Calculated properties

ordered Hf1.5Zr0.5ZnN [Cm, no. 8] by r2SCAN -> formation energy per atom -1.1 eV per atom
MgTe [F-43m] by r2SCAN (remark: doubtful: two programs disagree under PBEsol) -> linear CTE α_avg (300 K) 5.654 ppm/K
In4HfO8 [C2/m, no. 12] by r2SCAN -> static εr 13
Sr2AuO2Br [R-3m, no. 166] by r2SCAN -> formation energy per atom -2.3 eV per atom
PdAu5 [Cmmm, no. 65] by HSE06 -> formation energy per atom -0.1 eV per atom
CrAlH6 [R-3, no. 148] by HSE12s -> total magnetic moment per atom 0.4 μB/atom
InAl4N2As3 [I-4m2, no. 119] by HSE06 -> theoretical bandgap 0.0 eV
ordered La3Al0.5In0.5C [Fm-3m, no. 225] by TPSS -> mean atomic volume 28 A^3/atom
ordered TaTiGe0.5Si0.5 [P4mm, no. 99] by PBEsol -> mean atomic volume 16 A^3/atom
ordered MnAs2.5P1.5 [P1, no. 1] by MS0 -> formation energy per atom -0.2 eV per atom
ordered Mg0.75Zn0.25Cl2 [C2, no. 5] by PBEsol (remark: doubtful) -> a 8.321 Å, unit cell dimension b 10.08 Å, lattice constant c 8.351 Å
Bi2O2Se [I4/mmm, no. 139], (100) plane strained biaxially by +3%, remaining dimensions unchanged by PET-OMat-S (machine-learned potential) -> strain energy Es 16.18 meV per atom, mean in-plane normal stress in the tension-positive convention 4.279 GPa